Simulation summary

r²SCAN-D4//ωB97X-D3(BJ) predicts that the gas-phase ion-pair formation e⁻ + Al(iPr)Cl2 → AlCl2⁻ + iPr⁺ + e⁻ (remark: not checked against measurements) has a thermochemical reaction threshold ΔE(0 K) of 8.12 eV. CCSD(T)//ωB97X-D3(BJ) gives the gas-phase EI fragmentation pathway RuO2Br2 + e⁻ → RuOBr2 + O⁺ + 2e⁻ (remark: not checked against measurements; some of this molecule's thresholds have a large triples correction; a ground state's spin is unsure; spin-contaminated) a thermochemical reaction threshold ΔE(0 K) of 17.57 eV. ωB97M-V//ωB97X-D3(BJ) gives the gas-phase ion-pair formation e⁻ + Ir(acac)3 → Ir(acac)2⁺ + acac⁻ + e⁻ (acac: acetylacetonato) (remark: not checked against measurements) a thermochemical reaction threshold ΔE(0 K) of 7.48 eV. B2GP-PLYP-D3(BJ)//ωB97X-D3(BJ) predicts that the gas-phase dissociative electron attachment e⁻ + Ga(tBu) → Ga + tBu⁻ (remark: not checked against measurements) has a thermochemical reaction threshold ΔE(0 K) of 2.35 eV. CCSD(T)//ωB97X-D3(BJ) gives the gas-phase EI fragmentation TaO2Br + e⁻ → [TaO2]⁺ + Br + 2e⁻ (remark: not checked against measurements) a thermochemical reaction threshold ΔE(0 K) of 12.46 eV. B2GP-PLYP-D3(BJ)//ωB97X-D3(BJ) gives the gas-phase dissociative ionization e⁻ + InMe2(Me-amd) → InMe(Me-amd) + CH3⁺ + 2 e⁻ (Me-amd: N,N'-dimethylacetamidinato) (remark: not checked against measurements) a thermochemical reaction threshold ΔE(0 K) of 12.51 eV. PBE0-D3(BJ)//ωB97X-D3(BJ) predicts that the gas-phase ion-pair formation e⁻ + Si(CF3)F2 → SiF2⁻ + CF3⁺ + e⁻ (remark: not checked against measurements) has a thermochemical reaction threshold ΔE(0 K) of 10.11 eV. B2GP-PLYP-D3(BJ)//ωB97X-D3(BJ) predicts that the gas-phase dissociative ionization e⁻ + GeCl2(thf) → GeCl2⁺ + THF + 2 e⁻ (thf: tetrahydrofuran) (remark: not checked against measurements) has a thermochemical reaction threshold ΔE(0 K) of 10.95 eV. B2GP-PLYP-D3(BJ)//ωB97X-D3(BJ) gives the gas-phase dissociative electron attachment e⁻ + PH2Me → PHMe⁻ + H (remark: not checked against measurements) a thermochemical reaction threshold ΔE(0 K) of 2.57 eV. PBE0-D3(BJ)//ωB97X-D3(BJ) gives the gas-phase dissociative ionization e⁻ + Mo(C2Me2)(CO)4 → Mo(CO)4 + MeC≡CMe⁺ + 2 e⁻ (C2Me2: 2-butyne) (remark: not checked against measurements) a thermochemical reaction threshold ΔE(0 K) of 10.93 eV. CCSD(T)//ωB97X-D3(BJ) predicts that the gas-phase EI fragmentation GeHF2 + e⁻ → [GeF2]⁺ + H + 2e⁻ (remark: not checked against measurements) has a thermochemical reaction threshold ΔE(0 K) of 12.59 eV. r²SCAN-D4//ωB97X-D3(BJ) gives the gas-phase dissociative ionization e⁻ + Co(OMe) → Co⁺ + OCH3 + 2 e⁻ (remark: not checked against measurements; a ground state's spin is unsure) a thermochemical reaction threshold ΔE(0 K) of 10.89 eV. B2GP-PLYP-D3(BJ)//ωB97X-D3(BJ) predicts that the gas-phase EI fragmentation pathway MoF5Cl + e⁻ → MoF4Cl + F⁺ + 2e⁻ (remark: not checked against measurements) has a thermochemical reaction threshold ΔE(0 K) of 20.86 eV. PBE0-D3(BJ)//ωB97X-D3(BJ) gives the formation of the ZrH2F⁺/F⁻ ion pair in electron collisions with free ZrH2F2 molecules (remark: not checked against measurements) a thermochemical reaction threshold ΔE(0 K) of 11.09 eV. B2GP-PLYP-D3(BJ)//ωB97X-D3(BJ) predicts that the gas-phase dissociative electron attachment e⁻ + Ti(OtBu)3 → Ti(OtBu)2 + OtBu⁻ (remark: not checked against measurements) has a thermochemical reaction threshold ΔE(0 K) of 3.01 eV. r²SCAN-D4//ωB97X-D3(BJ) gives the formation of the WBr4⁺/Br⁻ ion pair in electron collisions with free WBr5 molecules (remark: not checked against measurements) a thermochemical reaction threshold ΔE(0 K) of 6.53 eV.